With r2SCAN, we obtain for CaZnAs [C2/m] an electron effective mass of 0.65 m_e.
With r2SCAN, we obtain for monoclinic Cs4V2S7 [C2/m, #12] a r2SCAN gap without the coupling of 1.42 eV.
Calculations on tetragonal AgSnSeS [P4mm, #99] with r2SCAN+rVV10 yield an absorption of a small sphere in water (400 to 700 nm) of 13 μm²/μm³ and an absorption of a small sphere in water (700 to 1350 nm) of 12 μm²/μm³.
With r2SCAN, we obtain for orthorhombic ScZr2Fe4Ge4 [Immm, #71] a mean Bader charge (Sc) of 1.59 e, a mean Bader charge (Zr) of 1.49 e, a mean Bader charge (Fe) of -0.09 e and a mean Bader charge (Ge) of -1.06 e.
With r2SCAN, we obtain for monoclinic Na2BaCuV2O8 [C2/c, #15] a distance to the next valence band of its spin of 0.00 eV.
Calculations on orthorhombic CaO2 [Immm, #71] with HSE06 yield a computed least direct gap of 4.65 eV and a computed band gap with spin-orbit coupling of 4.13 eV.
Calculations on tetragonal Cs3MnBr5 [I4/mcm, #140] with r2SCAN+U+rVV10 yield a magnetic moment of 0.56 μB/atom.
With r2SCAN, we obtain for orthorhombic Ru2ZrSi [Cmcm, #63] a states at the Fermi level per eV per atom of its element (Ru 4d) of 0.73, a states at the Fermi level per eV per atom of its element (Zr 4d) of 0.38 and a states at the Fermi level per eV per atom of its element (Si 3p) of 0.16.